CeCl2F6 [C2/m]
functional: r²SCAN+rVV10
density ρ: 3.62 g/cm^3
energy above the lowest-energy combination of other phases: 121 meV atom⁻¹
atomisation energy per atom: 3.71 eV per atom

ScCuSn [P6_3mc, No. 186]
functional: DFT-PBE
density ρ: 6.48 g/cm^3
energy above the lowest-energy combination of other phases: -105 meV atom⁻¹
atomisation energy per atom: 4.15 eV per atom
Fermi-level density of states: 0.18 per eV per atom